DFT results

According to vdW-DF-cx, Sr2TeI2 (space group P-3m1) (-1% biaxial strain in the (0001) plane) has a softest optical mode frequency at q = 0 (negative if unstable) of 45.77 cm^-1. According to PBEsol+DMFT, cubic Ca$_{2}$LaFeO$_{6}$ (space group #225) (remark: not the ground state) has a largest persistent d-electron local moment in the paramagnet of 2.900 Bohr magnetons and a max. instantaneous d moment of 3.157 Bohr magnetons. According to r²SCAN, Mg3Cu2In (space group P4/mmm) (+1.5% biaxial strain in the (001) plane) (remark: doubtful: the k-mesh, or the interpolation on it, may be too coarse; without LO-TO splitting) has an ω$_{max}$(Γ) of 274 cm^-1. According to WC, monoclinic Mg$_{2}$BN$_{2}$Cl (space group #15) has a ΔH$_{f}$ of -1.3 eV/atom. According to HSE06, orthorhombic WTaC$_{2}$ (space group #25) has a ΔH$_{f}$ of -0.2 eV/atom. According to SevenNet-l3i5+D3(BJ) (machine-learned potential), rhombohedral Ba$_{2}$LuBiO$_{6}$ (space group #148) has a V/N of 16 Å3/atom. At the LDA level, rhombohedral LiAlC$_{2}$O$_{6}$ (space group #148) shows a V/N of 8 Å3/atom. According to r²SCAN, orthorhombic CaCuIn$_{2}$ (space group #63) (remark: without LO-TO splitting) has an ω$_{max}$(Γ) of 185 cm^-1.